Q: What does r2SCAN+rVV10 give for the ligand transfer O* + SF4 → O-SF3* + F*, which hands F to a top Ni atom (originally bonded to 5 O) on bare NiO(100) (1.38 nm² cell)?
A: The Bader charge on the reacting Ni atom in the transition state is 1.31 e, the Bader charge on the reacting O atom in the transition state is -1.25 e, the Bader charge on the reacting S atom in the transition state is 2.33 e and the Bader charge on the reacting F atom in the transition state is -0.72 e.